Computed values

Within r2SCAN+rVV10, tetrakis(dimethylamido)molybdenum adsorbed on a-Ta2O5 with an OH site density of 4.7 sites/nm² (simulation cell cross-section 1.27 nm²) (remark: not checked against measurements; one patch of a glass that a learned potential made; the slab has a lower form) is found to have an E_ads of the molecule (negative = bound) of -1.83 eV.